First-principles data

Compound	Symmetry	Functional	Volume per atom [Å^3/atom]
Sc₃AgGa₂	P-3m1	r2SCAN meta-GGA	19.2
Pr₂PdGa₇	P-4m2	DFT (PBEsol)	19.0
Sr2Bi2Se5	P-3m1	vdW-DF-cx	29.1
anti-K2NiF4-type Ca₄As₂O	-	r²SCAN+rVV10	22.4
Ca₂Pd₂Cd	C2/c	r2SCAN meta-GGA	22.6
NdGaSb2	I-42d	r2SCAN meta-GGA	26.8
Y₂Sn₃Sb	Amm2	r²SCAN+rVV10	26.0
La₂PtZn	P2₁/m	r2SCAN meta-GGA	26.3